Fe2 Np1 Si2 (space group I4/mmm, #139), biaxial ε_∥ = +1.5%, (001) plane by LDA (VWN) → DOS within ~0.2 eV of E_F 2.312 states/eV per atom, spin polarization P close to the Fermi level 73.22 %, largest local magnetic moment (spin contribution) 3.042 Bohr magnetons
tetragonal PdF2, starting from the rutile prototype by LDA → DOS within ~0.2 eV of E_F 0.774 states/eV per atom
Bi2Te3-type In2Te3, at p = 0.5 GPa by r2SCAN+D3(BJ) → DOS within ~0.2 eV of E_F 0.220 states/eV per atom
Al1 In1 N1 Sb1 (space group Pmc2_1, #26) by GGA-PBEsol (remark: doubtful) → DOS within ~0.2 eV of E_F 0.384 states/eV per atom
Nb1 Se1 Si1 (space group P4/nmm, #129), (001) biaxial strain, ε_∥ = +1.6%, ε_⊥ = 0 by SOGGA → DOS within ~0.2 eV of E_F 0.445 states/eV per atom
V3 Zn2 (space group I4/mmm, #139), uniaxial strain ∥ [110]: +1.5%, transverse dimensions constant by GGA-PBEsol → DOS within ~0.2 eV of E_F 0.741 states/eV per atom, E_strain 1.190 meV atom⁻¹, longitudinal stress in uniaxial tension (+) or compression (−) 2.727 GPa
TiAl3-type Pd3In by GGA-PBEsol → DOS within ~0.2 eV of E_F 0.443 states/eV per atom, mean carrier speed at the Fermi energy 5.910 10⁵ m/s
Ir3 Si1 (space group I4/mcm, #140) by LDA → DOS within ~0.2 eV of E_F 0.594 states/eV per atom
Ge1 N1 Ta3 (space group Cmcm, #63) by r²SCAN → DOS within ~0.2 eV of E_F 0.395 states/eV per atom
Fe2 N1 Ni1 Pt1 (space group P4/mmm, #123), at p = 5 GPa by rVV10 → DOS within ~0.2 eV of E_F 0.820 states/eV per atom, spin polarization P close to the Fermi level -63.51 %, largest local magnetic moment (spin contribution) 2.465 Bohr magnetons, magnetocrystalline anisotropy energy E_MCA (positive favors an easy axis) 0.278 meV atom⁻¹, magnetocrystalline anisotropy energy per unit volume (positive values favor an easy axis) 3.932 MJ/m³, orbital moment m_orb of the most strongly magnetic element 0.043 Bohr magnetons
CaCu2Ga (space group R-3m), on the lattice of CaCu2Al by HSE → DOS within ~0.2 eV of E_F 0.338 states/eV per atom, mean carrier speed at the Fermi energy 8.780 10⁵ m/s, Voigt–Reuss–Hill shear modulus 30.32 GPa, aggregate Young's modulus Y (VRH) 76.33 GPa, elastic stiffness coefficient c11 143.2 GPa, elastic stiffness coefficient c12 45.57 GPa
Mn3 Ni4 Pt1 (space group I4/mmm, #139) by GGA-PBEsol → DOS within ~0.2 eV of E_F 1.174 states/eV per atom, spin polarization P close to the Fermi level 15.71 %, largest local magnetic moment (spin contribution) 3.172 Bohr magnetons